crystal	method	remark	adsorption Gibbs free energy ΔG<sub>ads</sub>(T, p) at T = 200 °C and p = 10 Pa, harmonic approximation [eV]	adsorption Gibbs free energy ΔG<sub>ads</sub>(T, p) at T = 300 °C and p = 10 Pa, harmonic approximation [eV]	adsorption Gibbs free energy ΔG<sub>ads</sub>(T, p) at T = 400 °C and p = 10 Pa, harmonic approximation [eV]
CHCCCH adsorbed on Mo(321)	rev-vdW-DF2	this method missed its lab check on binding energies	-4.37	-4.08	-3.80